Calculated properties

formula & case & method & remark & ΔE$_{ads}$ relative to the clean surface (positive = weaker adsorption) [eV] \\
\hline
CH$_3$CH$_2$O on MeCp-covered Ir(111) (MeCp coverage 1.9 nm⁻²) & surface cell area 1.61 nm² & r²SCAN+rVV10//rev-vdW-DF2 & the same calculation in rev-vdW-DF2 missed its lab check on clean surfaces; the clean surface's cell may differ in width & 0.20 \\
CH3CH(CH3)OH adsorbed on Ru(0001) precovered with 1.9 chd per nm² & 1.59 nm² cell, chd: 1,3-cyclohexadiene & r²SCAN+rVV10//rev-vdW-DF2 & the same calculation in rev-vdW-DF2 missed its lab check on clean surfaces; the clean surface's cell may differ in width & 0.34 \\